Calculated properties

PET-OMAD-S (machine-learned potential) predicts that tetragonal AgTlSiSe4 [I-4] has a volume of 25.2 Å³ per atom.
BEEF-vdW gives Hf6Ga2C [P4/mmm] a volume of 18.8 Å³ per atom.
PBEsol gives tetragonal Ba4Rh2Au2CN [I4/mmm] a volume of 24.4 Å³ per atom.
r²SCAN+rVV10 predicts that monoclinic ordered Sn0.5Ge0.5Se [P21/c] has a volume of 25.5 Å³ per atom.